Computed values

At the r2SCAN+rVV10 level, one Xe atom in phosphorus-doped oxide (PSG) with 1 P per 8 Si (Si32P4O74 cell) (site of lowest insertion energy in one supercell, nearest atom of the unperturbed glass 3 Å from its center, tightest contact Xe–O 3.25 Å, thermal motion neglected) (remark: the glass is a bond-switching model; bonds of the glass change; counted from a lower form of the glass) shows a harmonic wavenumber of the guest with the glass held still (highest mode) of 80 cm-1, a harmonic wavenumber of the guest with the glass held still (2nd highest mode) of 70 cm-1 and a harmonic wavenumber of the guest with the glass held still (3rd highest mode) of 40 cm-1.

According to r2SCAN+rVV10, one He atom in Si36N22C28H54 model of a-SiCN:H at 39 at% H (site of lowest insertion energy in one supercell, nearest atom of the unperturbed glass 2.68 Å from its center, tightest contact He–H 2.68 Å, thermal motion neglected) (remark: the glass is a bond-switching model) has a harmonic wavenumber of the guest with the glass held still (highest mode) of 70 cm-1.